- single copper adatom on a bare InAs(110) surface: HSE06//r2SCAN+rVV10 (remark: the same calculation in r2SCAN+rVV10 missed its lab check on barriers; the adatom is metastable, as it's lower once it enters or rearranges the surface) lowest hopping diffusion barrier 0.370 eV, hopping barrier in the direction with the second-lowest diffusion barrier 0.728 eV
- the reaction BI3* → BI2* + I* on Mo(110) precovered with 23.2 B per nm², 1.12 nm² cell: rev-vdW-DF2 (remark: this method missed its lab check on clean surfaces' barriers; an adsorbed state may be short-lived) activation energy from the adsorbed reactant 0.06 eV